Simulation summary

| Compound | Symmetry | Case | Theory | Remark | Result |
|---|---|---|---|---|---|
| anatase cell of 16 TiO2 units with 1 Ga and 1 V occupying Ti positions | - | stress-free P1 cell, most stable atomic arrangement found, axes from the ideal anatase lattice (a ≤ b), evaluated for a single domain at 0 K with strain clamped | GGA-PBEsol | the same calculation in r2SCAN+rVV10 missed its lab check; the cell is polar, so this may be a frozen ferroelectric's response | mean static permittivity 47.7; static permittivity along a 57.4; static permittivity along b 51.6; static permittivity along c 34.0 |
| MoI4* + Si* → MoI3* + SiI* at the Si-terminated (110) facet of Mo3Si with 17.7 Si per nm² already preadsorbed | - | slab area 1.35 × 10⁻¹⁴ cm² per cell | harmonic transition-state theory on rev-vdW-DF2 | this method missed its lab check on clean surfaces' barriers; the surface itself rearranges; the search may have missed a lower arrangement of the layer; the path may rise further; only an estimate, as no saddle converged | log10 of the forward rate constant in s⁻¹ (200 °C, per site at unit coverages) 6.0; log10 of the forward rate constant in s⁻¹ (300 °C, per site at unit coverages) 7.1; log10 of the forward rate constant in s⁻¹ (400 °C, per site at unit coverages) 8.0; log10 of the backward rate constant in s⁻¹ (300 °C, per site at unit coverages) -3.3 |
| Cl_i in a-In-Ga-Zn-O (In:Ga:Zn = 3:2:1) | - | mean over sites, E_F = E_c, versus ½Cl2 | HSE06 (relaxed in HSE06) | a learned potential made the glass; not checked against measurements | formation energy (charge -1) -0.58 eV |
| adsorbed Ni monomer on ML 1T-PtSe2 | - | - | transition-state theory on PBEsol with r²SCAN+rVV10's prefactor | the same calculation in r2SCAN+rVV10 missed its lab check on barriers | rate per path of hopping in the easiest direction (25 °C) 23000 s⁻¹; rate per path of hopping in the easiest direction (100 °C) 1.1e+06 s⁻¹; rate per path of hopping in the easiest direction (250 °C) 8.9e+07 s⁻¹; rate per path of hopping in the easiest direction (400 °C) 1e+09 s⁻¹ |
| porous organosilicate glass (SiCOH) with two methyl groups to three Si (modelled as Si27C18O45H54) | - | reaction Si-CH3 + HBr → Si-Br + CH4 of one molecule with one Si-CH3 bond, at one 1.84 Å bond picked as typical, with the attacked Si bonded to 3 O and 1 C, and the leaving C to 3 H and 1 Si at angles of 110°, 110° and 112° to the bond, with the molecule beside it, before it reacts | r²SCAN+rVV10 | the glass is a bond-switching model | distance from the attacked Si to the leaving C 1.84 Å; distance from the attacked Si to the molecule's Br 7.46 Å; distance from the molecule's Br to the transferred H 1.44 Å; distance from the leaving C to the transferred H 7.00 Å |
| F-terminated Si(110) (one F per surface Si atom) | - | etch step (*Si)(*SiF)2SiF + HCl(g) → (*Si)(*SiF)SiClF + *SiHF (HCl breaking the Si-Si chain bond), simulation box with 1.25 nm² in-plane area | HSE06-D3(BJ)//r²SCAN+rVV10 with a CCSD(T) cluster correction | r2SCAN+rVV10 missed its lab check on barriers | activation barrier (from the adsorbed state) 2.26 eV; transition-state energy (relative to the separated reactants) 2.09 eV; reverse barrier 1.87 eV; overall barrier (largest rise from any state to a later one) 2.26 eV |
| solid Cu(C5H2F7N2)2 (C5H2F7N2 has SMILES N=C(C(F)=C([NH-])C(F)(F)F)C(F)(F)F) | - | molecular solid, P-1, 4 f.u. per primitive cell | r²SCAN-D4//rev-vdW-DF2 | the same calculation in rev-vdW-DF2 missed its lab check on differences between like compounds | sublimation enthalpy at 298 K 119.8 kJ/mol |
| hydroxylated α-Al2O3(0001), with 15.3 bridging OH per nm² | - | reaction O-H* + Mn(iPr-amd)2 → O-Mn(iPr-amd)* + HiPr-amd (first ligand exchange; iPr-amd = N,N'-diisopropylacetamidinato), 1.37 nm² cell | HSE06-D3(BJ)//r²SCAN+rVV10 | not checked against measurements | reaction energy (from the separated reactants to the separated products) -0.53 eV; reaction energy (from the separated reactants to the separated products, at the best site found) -1.01 eV; reaction energy (from the separated reactants to the adsorbed products, before desorption) -1.36 eV; desorption energy of the gaseous product 0.83 eV |
| diamond-cubic germanium | - | C_Ge–v_Ge complex, at the measured lattice, charge -3, spin 1/2, about Cs symmetry, nucleus: Ge with 4 Ge at 2.45 to 2.49 Å, 3.54 Å from the atom with the most spin, mean of 2 alike | r²SCAN on HSE06 geometries | - | net spin on the atom (in its Voronoi cell) 0.042 electrons |
| MoN (molybdenum mononitride) | Pnma, #62 | Ga impurity, chemical-potential range limited by precipitation of the pure elements or by vacancies forming spontaneously, without other compounds as competing phases | optB86b-vdW on r²SCAN geometries | not checked against measurements; the perfect host can distort, which makes this less sure; this route is in doubt | equilibrium activation energy of diffusion as an interstitial, from its most stable site (Mo-rich) 7.34 eV; equilibrium activation energy of diffusion as an interstitial, from its most stable site (N-rich) 8.42 eV |
| rutile titanium dioxide | - | Mn_Ti defect, charge 0, spin 3/2, about D2h symmetry, nucleus: O with 1 Mn at 1.93 Å and 2 Ti at 1.94 to 1.99 Å, 1.93 Å from the atom with the most spin, mean of 2 alike | r²SCAN on HSE06 geometries | in a test radical the isotropic part was over 25% off the all-electron value | isotropic ¹⁷O hyperfine coupling a 0.88 MHz; axial ¹⁷O hyperfine coupling b (A∥ = a + 2b) 1.96 MHz |
| bare wurtzite ZnO(10-10) surface | - | surface Zn atom (bonded to 3 O, and to C of the adsorbate; 0.2 Å above the adsorbate-free surface's top heavy atom) beside the adsorbed product of the step AlMe3 → AlMe2* + Me*, coverage 0.75 × 10¹⁴ cm⁻² | r²SCAN+rVV10 | the product may have lower forms | shortest bond length Zn-O 2.01 Å; longest bond length Zn-O 2.16 Å; bond length Zn-C (to the adsorbate) 1.97 Å |